Hf(NMe2)4 adsorbed on bare GaAs(110), molecularly adsorbed at 0.74 per nm²
functional: r²SCAN+rVV10
remark: this method missed its lab check
binding energy to the surface (negative if bound): -2.05 eV

bare GaN (10-10) substrate, C atom (in CH3; bonded to 3 H, and to Ga of the surface) of reacted InMe3 (split into CH3In (on Ga and N), CH3 (on N) and CH3 (on Ga)), coverage 1.01 × 10¹⁴ cm⁻²
functional: r²SCAN ΔSCF on r²SCAN+rVV10 geometries
remark: its lab check passed, but had no case like this; other products may be lower
C 1s binding energy (referenced to the vacuum level of the adsorbate-free surface, calibrated to one measured line): 288.26 eV